Simulation summary

A neutral H interstitial (H_i) in HfTi4Se8Te2 (space group P-3m1, No. 164) (pure-element reservoirs, 45-atom supercell) was studied in r²SCAN+SOC (remark: doubtful: it includes the strain energy of another functional's geometry), where its defect formation energy equals 0.52 eV.